barium ruthenium oxide Ba2Ru3O9 (I23, no. 197), (1 1 0) surface, O-terminated, with BaRuO4 beneath and, on the other side, O-terminated, with O and Ru beneath by DFT-r2SCAN → surface energy averaged over both terminations 0.94 J m-2, mean tensile surface stress τ (in-plane average) 0.5 N/m